{"compound": "clean W(110) surface", "system": "surface W atom (bonded to 10 W, and to Cl of the adsorbate; level with the adsorbate-free surface's top heavy atom; one of 2 alike) beside reacted AlMe2Cl (split into C2H6Al (on W) and Cl (on W)), coverage 0.88 × 10¹⁴ cm⁻²", "method": "RPBE ΔSCF on r2SCAN+rVV10 geometries", "remark": "its lab check passed, but had no case like this; other products may be lower", "core-level W 4f7/2 binding energy (from the Fermi level, calibrated to one measured line) [eV]": 31.25, "core-level W 4f7/2 binding-energy shift (relative to the substrate's own line) [eV]": -0.14}